DFT results

Formula & Symmetry & Case & Theory & Result & experiment \\
\hline
rhombohedral hafnium titanium carbide (Hf$_3$TiC$_4$) & R$\bar{3}$m, no. 166 & double counting: fixed, bands: r2scan, kelvin: 600 & r2SCAN+DMFT at 600 K with a fixed double counting & proportion of states on the magnetic ions at the poorer edge of the DMFT band gap, defined as 0 if the gap is absent or set by a broad band 0.00 % & - \\
monoclinic sodium thallium oxide (NaTlO) & C2/m, no. 12 & - & r2SCAN & net magnetization 0.00 μB/atom & - \\
monoclinic strontium niobium oxide (Sr$_2$Nb$_2$O$_7$) & P2$_1$, no. 4 & - & r2SCAN & D$_{calc}$ 5.17 g cm⁻³; signed distance to the hull of all other phases (positive above) -10 meV/atom; cohesive energy per atom 6.51 eV/atom & Sr2Nb2O7 (Cmc21): density = 5.1 g/cm³ (X-ray density) \\
tetragonal Mg$_5$Te$_4$Se & I4/mmm, no. 139 & - & r2SCAN & net magnetization 0.00 μB/atom & - \\
orthorhombic Mn-Fe-Ir compound Mn$_5$FeIr$_6$ & Cmmm, no. 65 & - & r2SCAN & largest atom-resolved magnetic moment 3.45 Bohr magnetons; magnetization 0.00 T; magnitude of the spin polarisation of the Fermi-level density of states 0.00 %; ferromagnetic stabilization energy relative to the lowest competing magnetic order -147 meV per magnetic atom & - \\
tetragonal calcium iron arsenide (CaFe$_2$As$_2$) & I4/mmm, no. 139 & - & r2SCAN & largest atom-resolved magnetic moment 2.80 Bohr magnetons; magnetization 0.00 T; magnitude of the spin polarisation of the Fermi-level density of states 0.00 %; ferromagnetic stabilization energy relative to the lowest competing magnetic order -141 meV per magnetic atom & ordered moment = 0.8 μB (for Fe) \\
orthorhombic La-Ru-Sn compound LaRuSn$_2$ & Cmcm, no. 63 & - & r2SCAN & E$_{form}$ -0.58 eV/atom & - \\
triclinic CoC$_4$H$_2$O$_4$·3H$_2$O & P$\bar{1}$, no. 2 & - & r2SCAN+U+rVV10 & calculated bandgap energy 2.70 eV & - \\